First-principles data

Formula & Space group & Method & Birefringence & Refractive index \\
\hline
CaI3(SCN) & P21 & r²SCAN, of the electrons alone & 1.490 & 2.466 \\
Ra2ZrSe4 & I4/mmm & r²SCAN, of the electrons alone, at long wavelengths & 0.271 & 2.725 \\